First-principles data

rocksalt sodium bromide, external pressure of 1.5 GPa by r²SCAN -> a-axis lattice constant 5.817 angstrom, mass per unit volume 3.472 g/cm3, mean nearest-neighbour (NN) spacing 2.909 angstrom, minimum first-shell coordination distance d_min of Br 2.909 angstrom, longest Br–X distance (X = first-shell neighbor) 2.909 angstrom, volumetric change -5.694 %; vs observed: NaBr (Fm-3m) at ambient pressure: density 3.205 g/cm³; NaBr (rock salt, Fm-3m) at ambient pressure: a = 5.95 Å (X-ray diffraction)